DFT-r2SCAN gives Cs2TaOBrCl4 (I4mm) a formation energy from the elements of -2.14 eV/atom.
DFT (LDA) predicts that VWRhAg (No. 47) has a formation energy from the elements of 0.17 eV/atom.
DFT-PBEsol gives VNiIrPt (No. 47) a formation energy from the elements of -0.38 eV/atom.
PET-OMat-S (machine-learned potential) predicts that SnGeSe2 (No. 8) (remark: doubtful: it includes the strain energy of another functional's geometry) has a formation energy from the elements of -0.25 eV/atom.